Computed values

compound	space group	case	functional	remark	result	lab value
W-site Rh in free-standing 2H-WSe2 single layer	-	-	dielectric-dependent range-separated hybrid r²SCAN	such values missed their lab check	trap level E_t − E_v (0/1-) 1.63 eV; trap depth E_c − E_t (0/1-) 0.95 eV; Fermi-level position of the 0/-1 charge-state transition, with the vacuum level as zero -4.14 eV; trap level E_t − E_v (1-/2-) 2.61 eV; trap depth E_c − E_t (1-/2-) -0.03 eV; Fermi-level position of the -1/-2 charge-state transition, with the vacuum level as zero -3.16 eV	-
monoclinic HfO2	P21/c	W on Hf's site next to interstitial H, in its lowest form at each charge	DD-r²SCAN	not checked against measurements	trap level E_t − E_v (0/1-) 5.08 eV; pressure coefficient of the (0/-1) transition level relative to the valence band maximum 45 meV/GPa; pressure derivative of the (0/-1) level depth below the conduction-band minimum -37 meV/GPa	-
S-site H in free-standing 2H-MoS2 single layer	-	-	dielectric-dependent range-separated hybrid r²SCAN	such values missed their lab check	trap level E_t − E_v (1+/0) 0.97 eV; trap depth E_c − E_t (1+/0) 1.79 eV; Fermi-level position of the +1/0 charge-state transition, with the vacuum level as zero -5.69 eV; trap level E_t − E_v (0/1-) 1.92 eV; trap depth E_c − E_t (0/1-) 0.83 eV; Fermi-level position of the 0/-1 charge-state transition, with the vacuum level as zero -4.74 eV	-
quartz (silicon(IV) oxide)	P3_221	S incorporated on the O sublattice, total magnetization (μB): 0 for q = +2, 1 for q = +1	DD-r²SCAN	it has rearranged away from the named sites; the same atoms are lower as another defect	trap level E_t − E_v (2+/1+) 1.46 eV; trap depth E_c − E_t (2+/1+) 9.12 eV	-
diamond cubic Si	Fd-3m	Nb on Si's site, net spin 1 μB at charge 0 and 2 μB at charge -1	HISS	this method missed its lab check	trap level E_t − E_v (0/1-) 0.85 eV; trap depth E_c − E_t (0/1-) 0.57 eV	Si (Fd-3m): defect level below the conduction band 0.28 eV (for Nb, acceptor, Nb implanted, junction space-charge techniques)
cubic Y2O3	Ia-3	C on O's site	G₀W₀@r²SCAN + r²SCAN relaxation energies	an unsure finite-size correction; a charge may not be stable; the host's gap may be too narrow; not converged with the cell's size; not checked against measurements	trap level E_t − E_v (4+/3+) 2.80 eV	-
4H-carborundum	-	Cr incorporated on the C sublattice, 2a site, CN = 4 (Si), d_avg = 1.89 Å	r²SCAN with HSE06 band edges	less sure for a partly filled d or f shell; the host's gap may be too narrow; this method missed its lab check	trap level E_t − E_v (2+/1+) 0.72 eV; trap depth E_c − E_t (2+/1+) 2.42 eV; trap level E_t − E_v (1+/0) 2.14 eV; trap depth E_c − E_t (1+/0) 1.00 eV; trap level E_t − E_v (0/1-) 2.89 eV; trap depth E_c − E_t (0/1-) 0.25 eV	SiC (4H, P63mc): defect level below the conduction band 0.74 eV (for Cr, donor), defect level below the conduction band 0.74 eV (for Cr, donor, deeper level), defect level below the conduction band 0.18 eV (for Cr, acceptor), defect level below the conduction band 0.18 eV (for Cr, acceptor, cubic site, DLTS and radiotracer)
monoclinic InGaZnO4 (indium gallium zinc oxide)	P2/m	complex of Sn incorporated on the In sublattice and an O monovacancy, In and O sites in an ordered cation arrangement, the In site with 6 O neighbours (mean distance 2.19 Å), the O site with 3 In + 1 Zn (mean distance 2.12 Å), net moment of 1 μB in charge state +2 and 0 μB in charge state +1	r²SCAN	one charge is never the lowest (negative U); the pair isn't bound at some charges; this method missed its lab check	trap level E_t − E_v (2+/1+) 1.00 eV; trap depth E_c − E_t (2+/1+) 0.79 eV	-